Simulation summary

an isolated neutral Ag–Ag atom pair (putative electronic ground state) was studied in scalar-relativistic r2SCAN, where its highest occupied orbital energy (0.35 Å apart) equals -3.85 eV, its highest occupied orbital energy (0.4 Å apart) equals -5.24 eV, its highest occupied orbital energy (0.45 Å apart) equals -5.48 eV, its highest occupied orbital energy (0.5 Å apart) equals -5.32 eV, its highest occupied orbital energy (0.6 Å apart) equals -5.20 eV and its highest occupied orbital energy (0.7 Å apart) equals -5.64 eV. An O atom (bonded to 3 Mo of the surface) of reacted MeSO3H (split into CH3OS (on Mo), O (on Mo) and OH (on Mo)) on adsorbate-free Mo (110) facet (areal coverage of 0.89 per square nanometer) was studied in r2SCAN on r2SCAN+rVV10 geometries (remark: other products may be lower), where its Bader charge of O (ground state) equals -1.12 e, its Bader charge of O (with the core hole, counting its charge) equals -0.77 e and its adsorbate's gain of Bader electrons with the core hole (which overstates the charge transfer) equals 0.69.